DFT results

| Compound | Symmetry | Case | Theory | Remark | Result |
|---|---|---|---|---|---|
| L10 NbIr | - | niobium-site calcium, substituted fraction x = 1/16 | r2SCAN | - | a-axis lattice constant 2.887 Å; unit-cell edge length c 3.847 Å; average distance from the dopant site to its 12 nearest neighbors 2.914 Å; change in average atomic volume 1.182 % |
| tetragonal Ag$_4$CuZn$_5$ (110) surface | P4/mmm | 4.2 Å thick | r2SCAN+SOC | doubtful: it includes the strain energy of another functional's geometry | surface energy γ 1.01 J/m² |
| TiPt4 | Imma | (100) surface, 7.9 Å film | HISS | - | theoretical bandgap 0.00 eV |
| Ti5Cu | Cmmm | (100) surface, 6.0 Å film | PBEsol | - | near-Fermi-level density of states (DOS, window half-width ≈ 0.2 eV) 1.772 states/eV per atom |